Computed values

DFT (r2SCAN) run on PrRu4P12 (Im-3) (remark: metallic, and in good metals electrons carry most of the heat) finished: bulk over shear modulus = 1.57, longitudinal sound speed = 7.47 km/s, transverse sound speed = 4.38 km/s, mean sound speed = 4.86 km/s, Debye temperature = 580 K, minimum lattice thermal conductivity = 1.5 W/(m K)
DFT (r2SCAN) run on trigonal Y2CuGa3 (P3m1) finished: interband ε2 (3 eV) = 12, interband ε2 (5 eV) = 9.8
r2SCAN+rVV10 run on monoclinic Cs2KInI4 (P2/m) finished: electron density of states mass = 0.74 m_e, effective density of conduction states at 300 K = 1.6e+19 per cm³, distance to the next conduction band = 0.66 eV, hole mass = 2.3 m_e, hole density of states mass = 2.9 m_e, effective density of valence states at 300 K = 1.2e+20 per cm³
DFT (r2SCAN) run on tetragonal Mg5RhPd4 (P4/mmm) finished: electrons per atom (filled shells, Rh 4d) = 8.9, band centre from the Fermi level (filled shells, Rh 4d) = -1.89 eV, electrons per atom (filled shells, Pd 4d) = 9.7, band centre from the Fermi level (filled shells, Pd 4d) = -3.24 eV